[DFT-r2SCAN] monoclinic HfKLiTe3 in P21/m: calculated least direct gap = 0.81 eV